compound, symmetry, system, functional, remark, result
Pb2MgSnSe4, P2/m, +2.25% uniaxial strain along [010], r2SCAN meta-GGA, -, strain energy per atom 2.620 meV atom⁻¹; uniaxial tensile stress (negative in compression) 1.389 GPa
hexagonal Mo2PtReS8, P-6m2, -, rVV10, -, volume per atom 18.9 Å³/atom
Al3GaS4F4, P3m1, -, PET-MAD-S 1.6+D3(BJ) (machine-learned potential), -, volume per atom 18.8 Å³/atom
K2Pd3Se4, Fmmm, -, r²SCAN+D3(BJ), without LO-TO splitting, highest Γ-point phonon frequency 257 1/cm
Y10ZnIn, I4/mmm, -, SevenNet-0 (machine-learned potential), -, ΔEf -0.15 eV atom⁻¹
tetragonal BiCu2Ag2Sb, P-4m2, -, DFT (PBEsol), -, volume per atom 19.7 Å³/atom
trigonal Sn3Ti2S4Se6, P3m1, -, r²SCAN+D3(BJ), -, ΔEf -0.83 eV atom⁻¹
trigonal ordered W0.5Mo0.5Al5, P312, -, PET-OMat-S (machine-learned potential), -, volume per atom 15.4 Å³/atom